DFT results

CdTl₂GeTe₄ [I4̄2m] | AFQMC on cohesion (with the RPA's size correction) | auxiliary-field QMC cohesive energy E_coh: 2.74 eV/atom | correlation share of E_coh: 58 %